First-principles data

We ran MACE-MPA-0 (machine-learned potential) on orthorhombic C1 Fe2 Si1 Th1 in Cmcm and found that its enthalpy of formation is -0.5 eV atom⁻¹.
When monoclinic N2 O1 Si1 Zr1 in Cm is calculated with PBE (remark: doubtful: it includes the strain energy of another functional's geometry), the enthalpy of formation is -1.7 eV atom⁻¹.